Simulation summary

Calculations on rhombohedral Ag4SrP2 in R-3m with DFT (PBE) yield a heat of formation of -0.29 eV atom⁻¹. With DFT (PBE), we obtain for trigonal Hf3NbFe8 in P3m1 (-0.8% uniaxial deformation along [0001]) an average Poisson strain of 0.219 %. With DFT (PBE), we obtain for hexagonal MgY2GeS6 in P-6m2 (under 4 GPa) an average volume per atom of 22.3 Å³ per atom. Calculations on TiWAl6 in Cmmm with PET-MAD-S 1.6 (machine-learned potential) yield a bulk elastic modulus of 134 GPa. With DFT (r2SCAN), we obtain for hexagonal IrCo2Ni in P-6m2 a net magnetic moment μ of 1.29 μB per atom. With PET-OMat-S (machine-learned potential), we obtain for Ni3O4 in Fd-3m (+3% biaxial strain in the (001) plane) an average volume per atom of 10.3 Å³ per atom. With PET-OMat-S (machine-learned potential), we obtain for ZnGeN2 in P3m1 a lowest Γ-point phonon frequency excluding acoustic modes (imaginary reported as negative) of 122.0 cm-1. Calculations on BaSrCrBiSe6 in F-43m with DFT (PBE) yield a net magnetic moment μ of 0.25 μB per atom. With PBEsol+D3, we obtain for rhombohedral Mg2Zn3O5 in R3m (uniaxial ε_[0001] = -3%, ε⊥ = 0) a calculated band gap of 1.54 eV. As measured, Zn0.6Mg0.4O (alloy, wurtzite, P63mc) has an optical gap of 4.35 eV (film, 298 K, approximate, excitonic absorption edge, barrier layers, optical transmittance). With DFT (PBEsol), we obtain for a sheet of CuO a mean NN distance of 1.932 Å, a distance between the outermost atomic planes of 2.769 Å, a lattice constant a of 2.732 Å and an average Cu-site bond length (3 nearest neighbors) of 1.932 Å. With DFT (PBE), we obtain for a two-dimensional (2D) nanosheet of SnP2S6 (+2% equibiaxial in-plane strain) a calculated direct gap Eg,dir of 1.499 eV. With DFT (PBEsol), we obtain for rhombohedral Hf2Zr2C3N in R-3m a lattice constant a of 3.265 Å, a c of 31.95 Å, a crystallographic density Dx of 9.957 g/cm3 and a mean NN distance of 2.279 Å. Calculations on TaNb3C4 in C2/m (at 1.5 GPa) with DFT (r2SCAN) yield a distance from Ta to its farthest first-shell neighbor of 2.223 Å and a relative volume change of -0.480 %. With TPSS, we obtain for rhombohedral KLiTa2O6 in R32 a calculated direct gap Eg,dir of 2.666 eV. Calculations on ZrTiN2 in R-3m (at 5 GPa) with DFT (PBEsol) yield a calculated band gap of 0.00 eV. Calculations on tetragonal La2NiTiO6 in P4/mmm with DFT (PBEsol) yield an average volume per atom of 11.5 Å³ per atom. With DFT (LDA), we obtain for InGa3N3Sb in P3m1 (+1% biaxial strain in the (0001) plane) a N(E) within ~0.2 eV of EF of 0.157 states/eV per atom. With DFT (PBEsol), we obtain for Sr2ZrTiO6 in P4mm an E − E(I4/m) of 32.84 meV/atom. With DFT (PBEsol), we obtain for tetragonal ZrHfN2 in P4/mmm a heat of formation of -1.97 eV atom⁻¹. With DFT (PBE), we obtain for trigonal InAl2Sb3 in P3m1 a bulk elastic modulus of 45 GPa. Calculations on monoclinic Sc2GaAl3N6 in Cm (-1% uniaxial deformation along [001]) with DFT (PBEsol) yield an effective mass of electrons of 0.29 m₀. Calculations on hexagonal CuZnO2 in P-6m2 with MACE-MPA-0 (machine-learned potential) yield an average volume per atom of 11.4 Å³ per atom. Calculations on orthorhombic MgZn3O4 in Pmm2 with DFT (PBEsol) yield a lowest Γ-point phonon frequency excluding acoustic modes (imaginary reported as negative) of 92.07 cm-1. Calculations on Sn4Ge4Se7Te in Pm (+1% uniaxial strain along [100]) with rVV10 yield a calculated band gap of 0.70 eV.